DFT results

compound	space group	system	functional	specific surface energy [J/m^2]
PdNiSn2	P-3m1	(11-20) surface, 8.0 Å film	r2SCAN	1.23